First-principles data

Crystal	Symmetry	System	Method	Remark	Result
(Mg, Hf)-codoped w-GaN with Mg on 16.7% and Hf on 16.7% of cation sites	-	film orientation (0001), -2% biaxial strain, Ga<sub>32</sub>Mg<sub>8</sub>Hf<sub>8</sub>N<sub>48</sub> simulation cell, one quasi-random structure	DFT-r2SCAN	not checked against measurements	a 3.219 angstrom; lattice constant c 5.310 angstrom
otherwise H-covered Si(001)-2×1 with rebonded SB steps	-	reaction Si2H6(g) → SiH3* + SiH3* (dissociative adsorption) at the two atoms of the upper terrace's last dimer (bare Si and bare Si), 4.73 nm² cell	HSE06-D3(BJ)//r2SCAN+rVV10 with a ωB97M-V cluster correction	not checked against measurements	adsorption energy before reaction (negative if bound) -0.46 eV; reaction energy with the separated reactants as the zero of energy, to the product -2.68 eV
CH<sub>3</sub>NC(CH<sub>3</sub>)NCH* + O* → CH<sub>3</sub>NC(CH<sub>3</sub>)NC* + OH* on Ru(10-15)	-	-	harmonic transition-state theory on optB88-vdW//rev-vdW-DF2	the same calculation in rev-vdW-DF2 missed its lab check on barriers	log10(k<sub>f</sub>/s⁻¹) at 200 °C, per site at unit coverages 0.2; log10(k<sub>f</sub>/s⁻¹) at 300 °C, per site at unit coverages 2.6; log10(k<sub>f</sub>/s⁻¹) at 400 °C, per site at unit coverages 4.3; log10 of the backward rate constant in site⁻¹ s⁻¹ at 300 °C and unit coverages 1.5
amorphous Ta<sub>2</sub>O<sub>5</sub> film surface with an areal OH density of 4.7/nm²	-	reaction O-H* + Hf(OiPr)4 → O-Hf(OiPr)3* + iPrOH (Hf(OiPr)4 = tetraisopropoxohafnium), 1.27 nm² surface unit cell, gas-phase pressure of 10 Pa	transition-state theory on optB88-vdW//r2SCAN+rVV10	r2SCAN+rVV10 missed its lab check on sticking probabilities; an upper limit; no saddle was found; one patch of a glass that a learned potential made; the adsorbed molecule has a nearly broken bond; the path is probably at a poor site; the slab has a lower form	log10 of the net turnover frequency in s⁻¹ at 150 °C, neglecting competing reactions 4.1; log10 of the net turnover frequency in s⁻¹ at 250 °C, neglecting competing reactions 4.1; log10 of the net turnover frequency in s⁻¹ at 350 °C, neglecting competing reactions 4.0; log10 of the net turnover frequency in s⁻¹ at 450 °C, neglecting competing reactions 4.0
amorphous ternary oxide containing indium and gallium in a mole ratio of 1 to 2	-	O atom (bonded to 2 In and 1 Ga; 3.92 Å from the defect) at an O vacancy (charge +2; the missing O was bonded to 1 In and 2 Ga; nearest metals Ga at 2.1 Å, In at 2.1 Å, Ga at 2.2 Å, Ga at 2.6 Å and Ga at 3.4 Å)	DFT-r2SCAN	not checked against measurements; a learned potential made the glass; includes a lasting rearrangement of the glass; without the cell's charged background, about 0.2 eV higher per unit of positive charge; with the core hole its sign may differ	initial-state oxygen 1s core-electron binding energy minus its mean value in the film without defects -0.17 eV; O 1s binding energy shift in the initial-state approximation, relative to the same atom without the defect 0.28 eV
4H-SiC	-	Fe interstitial (Fe<sub>i</sub>), M<sub>tot</sub> = 0 μ_B at q = +2, M<sub>tot</sub> = 1 μ_B at q = +1, metastable state at q = +1	DFT-r2SCAN	from an extrapolated curve; such barriers missed their lab check, and real ones can be far lower	classical thermal barrier for electron capture from the 1D configuration-coordinate model, starting charge state +2 1.39 eV
Ir(111), with a quarter layer of O in fcc hollows (2×2)	-	reacted SiH(NMe2)3 (rearranged), coverage 0.98 per nm²	r2SCAN on r2SCAN+rVV10 geometries	other products may be lower	work function Φ of the adsorbate/substrate system 3.26 eV
amorphous InGaZnO4 of low density (5.53 g/cm³)	-	O atom (bonded to 1 In, 1 Ga and 1 Zn at 1.79 to 2.06 Å), defect-free, quenched sample 7	LAK on r2SCAN geometries	such values missed their lab check; a learned potential made the glass	¹⁷O quadrupolar coupling constant C_Q 4.92 MHz
N-covered RuAl(110) at a coverage of 4.0 N atoms/nm², starting from the clean surface	-	1.00 nm^2 surface supercell	RPBE//r2SCAN+rVV10	r2SCAN+rVV10 missed its lab check on level shifts; r2SCAN+rVV10's magnetism here may be an artefact	work function Φ 5.02 eV; Φ(modified) − Φ(unmodified) 0.44 eV
an O vacancy near the interface of amorphous HfO2 on amorphous In3GaZn2O8	-	3.3 Å into the amorphous HfO2 from interface 1, at a site bonded to 4 Hf, Fermi level at the VBM of amorphous In3GaZn2O8, against O2 molecules	HISS	one site in one model; a nearby site is lower; a lower state of another sort isn't counted; includes a wider rearrangement of the stack; not converged with the cell's size; a lower structure may be missing; not checked against measurements	E^f (q = +2) -2.12 eV
aqueous conversion of [Ga(C3H3O4)(H2O)5]²⁺ (octahedral, singlet, ligand bound by 1 carboxyl O, protonated at carboxyl O) to [Ga(C3H3O4)(H2O)4]²⁺ (octahedral, singlet, ligand bound by 2 carboxyl O, protonated at carboxyl O)	-	balanced by liquid water; ligand, in any protonation state: malonate	PBE0-D3(BJ)/SMD//B3LYP-D4 with no outer waters	not checked against measurements	standard Gibbs free energy change at 25 °C 6.7 kJ mol⁻¹
TaPd<sub>2</sub>	Immm	r²SCAN geometry, a < b < c setting	DFT-r2SCAN	-	G/A (ballistic) across (111) 0.885 ×10¹⁵ S/m²
cadmoselite (CdSe)	-	C incorporated on the Se sublattice (CSe), chemical potentials referenced to the elemental phases	DFT-HSE06	not checked against measurements	E<sub>f</sub>(q = -2, E<sub>F</sub> = E<sub>VBM</sub>) 8.95 eV
F on O's site in amorphous In-Ga-Zn oxide (In:Ga:Zn = 4:2:3)	-	at an O site originally bonded to Ga at 1.82 Å, Zn at 1.97 Å, Zn at 2.02 Å, In at 2.26 Å	DFT-HSE06	a learned potential made the glass; not checked against measurements; one site in one model	reaction energy for filling the oxygen vacancy with ½F<sub>2</sub> (charge state 0 → +1, Fermi level at the CBM, negative if favorable) -4.46 eV; reaction energy for filling the oxygen vacancy with ½F<sub>2</sub> (charge state +2 → +1, Fermi level at the CBM, negative if favorable) -3.98 eV
an extra Au atom in amorphous Ti42C17N41	-	relaxed from the largest voids, mean over sites	DFT-r2SCAN	this method missed its lab check; a learned potential made the glass; other atoms move most in some hops; single hops understate the barrier to diffusion	minimum single-hop barrier 1.09 eV; E<sub>sol</sub>(TS) of the lowest-barrier hop, ref. bulk Au 2.44 eV
polar orthorhombic (Pca21) Hf0.5Zr0.5O2 with Al on 6.25% of the cation sites and compensating vacancies on 1.56% of the O sites	-	stress-free, one quasi-random Hf15Zr15Al2O63 cell	r2SCAN+rVV10	-	Born effective charge Z* of Al (average) 3.36 e; Born effective charge Z* of Hf (average) 5.20 e; Born effective charge Z* of Zr (average) 5.28 e; Born effective charge Z* of O (average) -2.60 e